Simulation summary

| compound | symmetry | case | theory | harmonic wavenumber shift Δν for ¹⁵N-for-¹⁴N substitution at one nitrogen atom 1.32 Å from the defect's boron [cm⁻¹] |
|---|---|---|---|---|
| wurtzite GaN | P63mc | B on Ga's site next to interstitial Ga, charge 0, Cs symmetry, local vibrational mode: the 2nd highest of 4, mostly of atoms other than the defect's B | DFT (r2SCAN) | -17.9 |